DFT results

Calculations on the (110) facet of CaF2-type nickel disilicide (slab: large) with BEEF-vdW, on RPBE's structures yield an adsorption energy of S by BEEF-vdW of -1.42 eV.

Calculations on Sr2HfS4 (#61) with r²SCAN yield a density of 4.40 g/cm³, an energy above competing phases of 48 meV/atom and a cohesive energy of 5.26 eV/atom.

With r²SCAN, we obtain for Y2FeCrO6 (#14) a shear modulus of 95 GPa and a Young's modulus of 247 GPa.

Calculations on the (110) facet of BaSn3S4 (#6) with r²SCAN+rVV10 (remark: perhaps lowered by a distortion) yield a surface energy of 0.4 J/m².

Calculations on Zr3Tc2Ag (#123) with r²SCAN yield a formation energy of -0.3 eV per atom.

With r²SCAN+rVV10, we obtain for the (10-17) facet of La2MgAl3 (#166) a surface energy of 1.3 J/m².

Calculations on monoclinic lithium zirconium oxide with r²SCAN yield a depth of the self-trapped hole's level of 2.20 eV, a hole self-trapping energy of 0.72 eV and a depth of the level of a hole self-trapped on O of 2.20 eV.

With r²SCAN+U, we obtain for Li16Mn7SiTe8O48 (#146) a formation energy of -1.8 eV per atom.

With r²SCAN+DMFT at 600 K with U = 8.1 eV and a fixed double counting, we obtain for SrCoO3 (C2/m) (u: 8.1, double counting: fixed, kelvin: 600) a magnetic ions' share of the states at the poorer edge of the gap by DMFT, taken as 0 if there is no gap or a wide band sets it of 0.00 %.

With optB88-vdW, we obtain for VSe2 (P63/mmc) a volume of 20 Å³ per atom.

With optB86b-vdW, we obtain for ilmenite-type sodium metabismuthate a net magnetic moment of 0.0 μB per atom.

With r²SCAN+D4, we obtain for the (100) facet of CuNb4Te2Se6 (#12) a work function of 5.3 eV.